First-principles data

[DFT-r2SCAN] VRu3 (P63/mmc): formation enthalpy = -0.1 eV atom⁻¹